DFT results

one chromium atom on an unsupported 1T-phase ZrS2 monolayer with one sulfur vacancy on the upper side; rev-vdW-DF2 on r2SCAN+rVV10 geometries (remark: the same calculation in r2SCAN+rVV10 missed its lab check); transition-state energy relative to the isolated atom, for passage through the sheet: -1.07 eV; energy at the most stable site relative to an adatom on the pristine sheet: -0.08 eV; transition-state energy for passing through the sheet, relative to an adatom on the pristine sheet: 1.94 eV
one F atom on defective freestanding ML 1H-WS2 (single S vacancy in the top plane); RPBE-D3(0) on r2SCAN+rVV10 geometries (remark: r2SCAN+rVV10 missed the one such barrier measured; bonds of the sheet break open; partly strain, at r2SCAN+rVV10's lattice constant); energy of the penetration transition state with respect to the isolated atom: 2.33 eV; transition-state energy for passing through the sheet, relative to ½ F2: 3.31 eV; energy relative to an adatom on the pristine sheet, at the transition state for passing through: 3.73 eV
one Ta atom on free-standing pristine monolayer 1H-WSe2, at 4% biaxial tension; r2SCAN+rVV10 (remark: this method missed its lab check; may not be converged); transition-state energy relative to the isolated atom, for passage through the sheet: -1.57 eV; relative energy of the pass-through transition state (zero: Ta atom in its bulk): 6.74 eV
one S atom on free-standing monolayer h-BN with a four-atom hole (one N and its three neighbours); HSE06-D3(BJ) on r2SCAN+rVV10 geometries (remark: r2SCAN+rVV10 missed the one such barrier measured; bonds of the sheet break open; the top is no saddle, but the path's highest minimum; partly strain, at r2SCAN+rVV10's lattice constant); energy of the penetration transition state with respect to the isolated atom: -6.83 eV; energy relative to an adatom on the pristine sheet, at the transition state for passing through: -6.05 eV